Computed values

formula  case  method  remark  result
amorphous InGaZnO4 (a-InGaZnO4)  Zn atom (neighbours O at 1.94, 1.95 and 2.01 Å; nearest metal Ga at 2.90 Å; 1.91 Å from the defect) at an O vacancy (charge +1; the missing O was bonded to 2 Ga and 2 Zn; nearest metals Ga at 1.6 Å, Zn at 1.9 Å, Zn at 2.4 Å, Ga at 2.4 Å and Zn at 3.5 Å)  LAK on r2SCAN geometries  a learned potential made the glass; this form is never the stable one in HSE06  s contribution to the local spin moment in the PAW sphere 0.046 electrons; atomic p spin population (PAW sphere) 0.049 electrons; nd↑ − nd↓ in the atom's PAW sphere 0.008 electrons
SiOCH model surface of methylated a-SiO2 (2.8 Si-CH3/nm², 1.4 OH/nm²)  reaction Ru(tmm)(CO)3 → Ru(tmm)(CO)2* + CO (Ru(tmm)(CO)3 = tricarbonyl(trimethylenemethane)ruthenium) at a full inhibitor layer of 1,3-dimethylimidazol-2-ylidene (bound by IMe + H* → C5H9N2*; 0.7 per nm²), A = 1.45 nm², P = 10 Pa  transition-state theory on optB88-vdW//r2SCAN+rVV10  not checked against measurements; one patch of a glass that a learned potential made; the slab may have a lower form; with estimated vibrations  activation energy from the local Arrhenius slope for gaseous product desorption at 250 °C 0.24 eV; log10[k_des(product) (s⁻¹)] at 250 °C 11.7
otherwise H-covered Si(110)  reaction Ge2H6(g) → GeH3* + GeH3* (dissociative adsorption) at two bonded surface atoms (bare Si and bare Si), 1.25 nm² cell  HSE06-D3(BJ)//r2SCAN+rVV10 with a ωB97M-V cluster correction  r2SCAN+rVV10 missed its lab check on barriers; other bonds change too; the product isn't quite the equation's  ΔE‡_rev 1.30 eV
gas-phase reaction ReCp(CO)2(PMe3) → ReCp(CO)(PMe3) + CO  -  PBE0-D3(BJ)  not checked against measurements; a ground state's spin is unsure  bond dissociation enthalpy (BDE) at 298 K 328.8 kJ mol⁻¹; molar reaction entropy Δ_rS_m at 298 K and 1 bar 166 J/(mol K)